Formula & Symmetry & Theory & ΔE(VB1–VB2) [eV] \\
\hline
K2NaO4Tc & I-4, No. 82 & DFT-r2SCAN & 2.67 \\
F6MgSi & P-31c, No. 163 & DFT-r2SCAN & 0.00 \\
AlLiTe2 & I-42d, No. 122 & r2SCAN+rVV10 & 0.11 \\
BiPdO3 & P21/m & DFT-r2SCAN & 0.06 \\
sodium trimetaphosphate (NaO3P) & - & DFT-r2SCAN & 0.00 \\
Cl5CsHf & Immm, No. 71 & r2SCAN+rVV10 & 0.09 \\
NaCa2C3H & P4/mbm, No. 127 & DFT-r2SCAN & 1.65 \\
Rb6AuBr5 & C2/m & r2SCAN+rVV10 & 0.71 \\
C6H8N2O & P2_1/c, No. 14 & r2SCAN+rVV10 & 0.00 \\
CsO6SV & Pbcm, No. 57 & DFT-r2SCAN & 0.00 \\
orthorhombic O14P5Y & - & DFT-r2SCAN & 0.00 \\
Cs2Na2P2S6 & C2/m, No. 12 & r2SCAN+rVV10 & 0.22 \\
AcF8KZn2 & I-4, No. 82 & DFT-r2SCAN & 0.11 \\
HLuO2 & P2_1/m, No. 11 & DFT-r2SCAN & 0.27 \\
YAgF4 & I41/amd & DFT-r2SCAN & 0.00 \\
LaLiO6RaTe & F-43m, No. 216 & DFT-r2SCAN & 0.00 \\
ZnAu2(CN)8·8H2O & P-1, No. 2 & r2SCAN+rVV10 & 0.44 \\
GaLi3N2 & Ia-3, No. 206 & DFT-r2SCAN & 0.00 \\
α-DyKO8W2 & - & DFT-r2SCAN & 0.01 \\
As3PRu2 & Pm, No. 6 & DFT-r2SCAN & 0.16 \\
C12H20Si2 & C2221 & r2SCAN+rVV10 & 0.00 \\
KAg3TiS4 & P-43m & r2SCAN+rVV10 & 0.00 \\
CsSeTeY & R3m, No. 160 & r2SCAN+rVV10 & 0.00 \\
layered LiCoO2 & R-3m & r2SCAN+U & 0.43 \\